{"formula": "substitutional nitrogen (N_O) near the interface in an amorphous SiO2-on-InGaZnO4 stack, both layers amorphous", "case": "at a depth of 6.5 Å in amorphous InGaZnO4 from interface 1, with 1 Ga, 1 In and 1 Zn nearest neighbors", "xc": "HSE06 hybrid DFT", "remark": "one site in one model; a metastable level; the glass itself may hold the carrier; includes a wider rearrangement of the stack; its depth differs with its charge; this method missed its lab check; includes rebonding", "ε_vert(+1→+2) − E_VBM(a-InGaZnO4) [eV]": 0.02, "reorganization energy in the final charge state, q = +1 → +2 [eV]": 2.44, "mass-weighted structural difference between the equilibrium geometries in charge states +2 and +1 [amu^½ Å]": 17.0}